First-principles data

Task: estimate the HSE06 result for an O vacancy near the interface of amorphous Al2O3 on bixbyite In2O3(001) (5.1 Å into the amorphous Al2O3 from interface 2, at a site bonded to 3 Al) (remark: one site in one model; one charge is only metastable; a nearby site is lower; a lower state of another sort isn't counted; the defect moves or rebonds away from this site; a lower structure may be missing; this method missed its lab check).
Answer: +2/+1 thermodynamic transition level with respect to the VBM of bixbyite In₂O₃ 4.56 eV, transition level below conduction band of bixbyite In2O3 (+2/+1) -1.96 eV, Et − Ev (+2/+1), a-Al₂O₃ 4.30 eV, Ec − E(+2/+1), amorphous Al₂O₃ 1.13 eV, +2/0 thermodynamic transition level with respect to the VBM of bixbyite In₂O₃ 4.13 eV and transition level below conduction band of bixbyite In2O3 (+2/0) -1.53 eV